Simulation summary

When C6H6CuN5 (Pmmn, No. 59) is calculated with r²SCAN+rVV10, the distance to the next valence band is 0.00 eV.

We ran r²SCAN+rVV10 on KAs4O6At (P6/mmm, No. 191) and found that its distance to the next valence band is 1.38 eV.

We ran r²SCAN+rVV10 on CsNaSeCl6 (P312) and found that its distance to the next valence band is 0.22 eV.

When LaAg3P2S8 (C2/c, No. 15) is calculated with r2SCAN meta-GGA, the distance to the next valence band is 0.01 eV.

When KCu2VSe4 (Ama2, No. 40) is calculated with r2SCAN meta-GGA, the distance to the next valence band is 0.03 eV.

When Cs5CuBi2 (R-3m, No. 166) is calculated with r²SCAN+rVV10, the distance to the next valence band is 0.22 eV.

We ran r2SCAN meta-GGA on Y3AgSiS7 (P6_3, No. 173) and found that its distance to the next valence band is 0.00 eV.

When Ra2SrSe3 (P-3m1, No. 164) is calculated with r²SCAN+rVV10, the distance to the next valence band is 0.00 eV.

We ran r2SCAN meta-GGA on Na2ZnSiS4 (I-4, No. 82) and found that its distance to the next valence band is 0.16 eV.

We ran r²SCAN+rVV10 on Sb6O5F8 (P1, No. 1) and found that its distance to the next valence band is 0.40 eV.

When Na3HoSc2Se6 (C2/m, No. 12) is calculated with r2SCAN meta-GGA, the distance to the next valence band is 0.00 eV.

When BaYAgTe2Se (C2/m) is calculated with r²SCAN+rVV10, the distance to the next valence band is 0.12 eV.